We ran r2SCAN meta-GGA on HfTiAl (P63/mmc) and found that its Hf 5d partial density of states at the Fermi level per eV per Hf atom is 0.89, its Ti 3d partial density of states at the Fermi level per eV per Ti atom is 1.33 and its Al 3p partial density of states at the Fermi level per eV per Al atom is 0.19. We ran r²SCAN+rVV10 on Y3SbS (Cmcm) and found that its Y 4d partial density of states at the Fermi level per eV per Y atom is 0.72, its Sb 5s partial density of states at the Fermi level per eV per Sb atom is 0.016, its Sb 5p partial density of states at the Fermi level per eV per Sb atom is 0.056 and its S 3p partial density of states at the Fermi level per eV per S atom is 0.044.